formula  space group  method  remark  top zone-centre optical mode [cm^-1]
AuAg$_{2}$S$_{2}$  I4/mmm, #139  MACE-MPA-0 (machine-learned potential)  without LO-TO splitting  298